According to transition-state theory on r2SCAN+rVV10 (no better than guessing on published processes), the initial uptake of tricarbonyl(2,3-dimethylbutadiene)ruthenium after the inhibitor butylphosphonic acid (100 Pa; a full layer wherever it stays) on clean Ru(0001) vs. amorphous SiO2 with 4.1 OH/nm² (10 Pa precursor partial pressure) (remark: this method missed its lab check on sticking probabilities; first steps on ideal surfaces, not a film's selectivity; one patch of a glass that a learned potential made; the slab has a lower form; this approach missed its lab check on selectivity; uptake on Ru(0001) is rough; uptake on SiO2 may be too high) has a log10 of the Ru(0001)/SiO2 uptake rate ratio at 150 °C of -60.1 and a log10 of the Ru(0001)/SiO2 uptake rate ratio at 250 °C of -48.9.